Calculated properties

crystal  symmetry  case  method  single-grain lattice thermal conductivity κ_l (a axis, 100 nm grain) [W/mK]  lattice thermal conductivity κ_L of an individual 100 nm crystallite along the b axis [W/mK]  c-axis κ_ph within one 100 nm crystallite [W/mK]
Ba₂MgAs₂  #36  at T = 300 K  r2SCAN+rVV10  1.9  0.86  1.3